First-principles data

r2SCAN+rVV10 run on densified SiO2 glass, one N2 molecule, at the top of the barrier for crossing a ring of 8 Si and 8 O at one periodic cell's bottleneck, centred 1.66 Å from the nearest atom of the undisturbed structure, closest gas–glass contact N–O 2.49 Å (remark: the glass is a bond-switching model) finished: net AIM charge on the molecule = -0.04 e, molecular bond length = 1.113 Å, max. atomic displ. (host atoms) = 1.02 Å, glass strain energy = 0.82 eV, host distortion energy retained after the gas is removed = 0.08 eV
r2SCAN+rVV10 run on porous carbon-doped oxide (SiCOH) with a methyl-to-silicon ratio of 2:3 (Si27C18O45H54 supercell), one NH3 molecule, TS at the bottleneck of a single cell, center 2.45 Å from the nearest atom of the guest-free glass, closest contact d(H···H) = 2.29 Å (remark: the glass is a bond-switching model; the top is approximate, as no saddle converged) finished: net AIM charge on the molecule = 0.01 e, maximum intramolecular bond distance = 1.021 Å, max. atomic displ. (host atoms) = 0.33 Å, glass strain energy = 0.03 eV
r2SCAN+rVV10 run on hydrogenated amorphous silicon carbonitride (SiCN:H) with 21% H (modelled as Si46N32C26H28), one Cl2 molecule, at one cell's lowest site, centred 1.98 Å from the nearest atom of the undisturbed glass, closest contact Cl to H 2.28 Å, at rest (remark: the glass is a bond-switching model; for the intact gas, which may also react with the glass) finished: net AIM charge on the molecule = -0.28 e, molecular bond length = 2.158 Å, max. atomic displ. (host atoms) = 0.46 Å, glass strain energy = 0.26 eV
r2SCAN+rVV10 run on hydrogenated amorphous silicon nitride (SiN:H) with 20% H (modelled as Si44N62H26), one H2O molecule, at one cell's bottleneck, centred 0.62 Å from the nearest atom of the undisturbed glass, closest contact H to H 1.40 Å, at the transition state (remark: the glass is a bond-switching model; for the intact gas, which may also react with the glass) finished: net AIM charge on the molecule = -0.04 e, maximum intramolecular bond distance = 0.986 Å, max. atomic displ. (host atoms) = 1.75 Å, glass strain energy = 2.06 eV